Calculated properties

TaNdNaKO5 (P4/nmm) by GW (G0W0@r²SCAN) (remark: 4f levels left out) => calculated electronic band gap 5.76 eV
Al4MgCa (F-43m) by DFT-r2SCAN => d_NN(Al–Al) 2.76 Å, closest Ca–Al contact distance 3.24 Å, closest Mg–Al contact distance 3.24 Å
Al6CrLi (P4/mmm) by DFT-r2SCAN => magnetic moment per atom 0.00 μ_B/atom
montebrasite (LiAlPO5H) by DFT-r2SCAN => bulk modulus B 116 GPa
RhMg11La (C2/m) by DFT-r2SCAN => calculated electronic band gap 0.00 eV
RaSr2Sb2 (P-3m1) by DFT-r2SCAN => non-SOC r2SCAN band gap 1.63 eV
PbK3Rb3Br8 (R-3m) by r²SCAN+rVV10 => closest Pb–Br contact distance 3.05 Å, closest K–Br contact distance 3.27 Å, closest Rb–Br contact distance 3.39 Å
Ir3ZrSc2 (P4/mmm) by DFT-r2SCAN => number of electrons in occupied 3d states per Sc atom 1.9, mean energy of the filled scandium 3d states measured from the Fermi level -3.09 eV, number of electrons in occupied 4d states per Zr atom 3.0, mean energy of the filled zirconium 4d states measured from the Fermi level -3.56 eV, number of electrons in occupied 5d states per Ir atom 8.0, mean energy of the filled iridium 5d states measured from the Fermi level -3.28 eV